Simulation summary

Crystal  Space group  Theory  Area-normalized exfoliation energy [meV Å⁻²]  Layer exfoliation energy (ΔE_exf) [meV atom⁻¹]  IE (monolayer) [eV]  E_vac − E_CBM (monolayer) [eV]
GeSiS3  P21/c  r²SCAN+rVV10  17.0  59  6.11  3.31